[r²SCAN and r²SCAN+rVV10] Cd3BeTe4 in P-43m: max. EO coefficient r_ij = 4.52 pm/V, largest EO figure of merit n³r = 91.3 pm/V, largest electro-optic n³r normalised to the permittivity along the field = 8.91 pm/V, real part of the refractive index = 2.723